Calculated properties

CrRh<sub>2</sub>Al<sub>8</sub> (Immm, orthorhombic) | DFT (r2SCAN) | electronic DOS at the Fermi energy: 0.17 per eV per atom
Zr<sub>3</sub>Ti<sub>3</sub>NiAs<sub>2</sub> (P-62m, hexagonal) | DFT (r2SCAN) | electronic DOS at the Fermi energy: 0.75 per eV per atom
Nb<sub>2</sub>Rh<sub>3</sub>Pd<sub>3</sub> (Pmmm, orthorhombic) | DFT (r2SCAN) | electronic DOS at the Fermi energy: 0.47 per eV per atom
Y<sub>2</sub>MnFe (R3m, rhombohedral) | r2SCAN+rVV10 | electronic DOS at the Fermi energy: 0.76 per eV per atom
Hf27P16 (Immm) | DFT (r2SCAN) | electronic DOS at the Fermi energy: 0.41 per eV per atom
Cr<sub>5</sub>Rh<sub>6</sub>As (Immm, orthorhombic) | DFT (r2SCAN) | electronic DOS at the Fermi energy: 0.61 per eV per atom
TiPd<sub>8</sub>Ge<sub>2</sub> (C2/m, monoclinic) | DFT (r2SCAN) | electronic DOS at the Fermi energy: 0.34 per eV per atom
CaPd<sub>4</sub>Au<sub>8</sub> (I4/mmm, tetragonal) | DFT (r2SCAN) | electronic DOS at the Fermi energy: 0.34 per eV per atom
La2RhAuC (P4/mmm) | DFT (r2SCAN) | electronic DOS at the Fermi energy: 0.41 per eV per atom
Zr<sub>2</sub>Ti<sub>3</sub>Si<sub>4</sub> (P2<sub>1</sub>/c, monoclinic) | DFT (r2SCAN) | electronic DOS at the Fermi energy: 0.56 per eV per atom
ScB9N (R-3m) | DFT (r2SCAN) | electronic DOS at the Fermi energy: 0.085 per eV per atom
Y<sub>2</sub>ScPt<sub>4</sub>Ga<sub>3</sub> (P-4m2, tetragonal) | DFT (r2SCAN) | electronic DOS at the Fermi energy: 0.56 per eV per atom
BaGaF6 (R-3m) | DFT (r2SCAN) | electronic DOS at the Fermi energy: 0.57 per eV per atom
Ca<sub>3</sub>Cu<sub>2</sub>Zn<sub>2</sub>Bi<sub>4</sub> (P-3m1, trigonal) | r2SCAN+rVV10 | electronic DOS at the Fermi energy: 0.021 per eV per atom
Zr<sub>4</sub>IrAl (I422, tetragonal) | DFT (r2SCAN) | electronic DOS at the Fermi energy: 0.78 per eV per atom
V<sub>2</sub>RuRh (C2/m, monoclinic) | DFT (r2SCAN) | electronic DOS at the Fermi energy: 0.44 per eV per atom
FeHC5O4 (C2/m) | DFT (r2SCAN) | electronic DOS at the Fermi energy: 0.049 per eV per atom
Ti<sub>12</sub>ZnGa<sub>3</sub> (P4/mmm, tetragonal) | DFT (r2SCAN) | electronic DOS at the Fermi energy: 0.89 per eV per atom
BiAlSe<sub>2</sub> (R-3m, rhombohedral) | r2SCAN+rVV10 | electronic DOS at the Fermi energy: 0.12 per eV per atom
ScNiRuIn (F-43m, cubic) | DFT (r2SCAN) | electronic DOS at the Fermi energy: 0.30 per eV per atom
Mn<sub>2</sub>AgZn<sub>9</sub> (P4/mmm, tetragonal) | DFT (r2SCAN) | electronic DOS at the Fermi energy: 0.29 per eV per atom
lanthanum disilicide (P6/mmm, hexagonal) | DFT (r2SCAN) | electronic DOS at the Fermi energy: 0.69 per eV per atom
La3Pd7Au2 (R-3m) | DFT (r2SCAN) | electronic DOS at the Fermi energy: 0.49 per eV per atom
SrSc<sub>2</sub>Pt<sub>9</sub> (R-3m, rhombohedral) | DFT (r2SCAN) | electronic DOS at the Fermi energy: 0.80 per eV per atom
La<sub>2</sub>PdGa<sub>7</sub> (P4mm, tetragonal) | DFT (r2SCAN) | electronic DOS at the Fermi energy: 0.27 per eV per atom
Sc5Ru3 (P63/mcm) | DFT (r2SCAN) | electronic DOS at the Fermi energy: 0.67 per eV per atom
La2PtGa5 (Cmcm) | DFT (r2SCAN) | electronic DOS at the Fermi energy: 0.31 per eV per atom
ScHf<sub>2</sub>Ga<sub>9</sub> (P4/mmm, tetragonal) | DFT (r2SCAN) | electronic DOS at the Fermi energy: 0.29 per eV per atom
Gd<sub>5</sub>Pb<sub>3</sub> (P6<sub>3</sub>/mcm, hexagonal) | DFT (r2SCAN) | electronic DOS at the Fermi energy: 0.30 per eV per atom
MnFeGe (P-62m) | DFT (r2SCAN) | electronic DOS at the Fermi energy: 0.61 per eV per atom
TaWGe (P-62m, hexagonal) | DFT (r2SCAN) | electronic DOS at the Fermi energy: 0.28 per eV per atom
CaIr<sub>2</sub>Zn<sub>5</sub> (Immm, orthorhombic) | DFT (r2SCAN) | electronic DOS at the Fermi energy: 0.33 per eV per atom